Simulation summary

Calculations on the (311) surface of LiCu2 in Fd-3m with DFT-r2SCAN yield a surface energy γ of 1.25 J/m2.

With DFT-r2SCAN, we obtain for a (112) slab of tetragonal SrBe$_8$Cd$_7$Sn$_{16}$P$_{32}$ in P-4 (remark: may be polar) a surface energy γ of 0.79 J/m2.

With DFT-HSE06, we obtain for tetragonal LaCuOTe (lanthanum copper oxytelluride) in P4/nmm a net magnetic moment μ of 0.00 μB/atom.

With DFT-r2SCAN, we obtain for a (0001) slab of hexagonal SrNi$_3$Ge$_2$ in P6$_3$/mmc a r2SCAN molecular adsorption energy of H$_2$S of -0.69 eV.